Calculated properties

At the r²SCAN+rVV10 level, the reaction C4H9O2* + H2 → C4H10O2 + H* at a full inhibitor layer of butanal (bound by butanal + H* → C4H9O*; 3.0 per nm²) on hydroxylated monoclinic ZrO2 (-111) surface with a bridging OH density of 4.5 nm⁻² (1.33 nm² cell) (remark: the reference surface relaxed to a lower form) shows a final-state (FS) bond length of the new H–Zr bond of 2.00 Å.